{"compound": "tetragonal ordered Hf1.5Zr0.5Rh", "space_group": "P4/mmm", "method": "BEEF-vdW", "calculated VBM–CBM gap [eV]": 0.0}
{"compound": "trigonal Y3PS2", "space_group": "P-3m1", "system": "neutral S antisite on the P site (S(P)), 24 atoms/cell", "method": "r²SCAN", "electronic DOS in a window of about ±0.4 eV centered on the Fermi energy [states/eV per atom]": 0.379}
{"compound": "monoclinic Cu3Sc3Se4S2", "space_group": "Cm", "method": "HSE", "average nearest-neighbor distance around Se (CN = 3) [angstrom]": 2.524, "average nearest-neighbor distance around S (CN = 3) [angstrom]": 2.389}
{"compound": "AuV6", "system": "slab cut parallel to the (10-10) plane, thickness ≈ 10 Å, indexed as {541} in the underlying cubic cell, Mn substituted for the outermost V", "method": "HSE", "electronic DOS in a window of about ±0.2 eV centered on the Fermi energy [states/eV per atom]": 0.667}
{"compound": "tetragonal GaCoMn", "space_group": "I4mm", "method": "GGA-PBEsol", "net magnetic moment μ [Bohr magnetons per atom]": 1.4}
{"compound": "Al2AsN", "space_group": "Cm", "method": "HSE", "remark": "doubtful: it includes the strain energy of another functional's geometry", "ΔH_mix relative to AlN (P63mc) and AlAs (P63mc) [meV atom⁻¹]": 231.9}
{"compound": "AlHf", "system": "slab cut parallel to the (110) plane, thickness of about 12 Å, with substitution of the outermost Hf by Ta", "method": "r2SCAN+rVV10", "electronic DOS in a window of about ±0.2 eV centered on the Fermi energy [states/eV per atom]": 0.591}
{"compound": "(100) orthorhombic FeMnGe surface", "space_group": "Pnma", "system": "t_film = 12.8 Å", "method": "PBEsol+DMFT", "largest persistent d-electron local moment in the paramagnet [Bohr magnetons]": 3.525, "largest instantaneous d-shell magnetic moment [Bohr magnetons]": 3.661}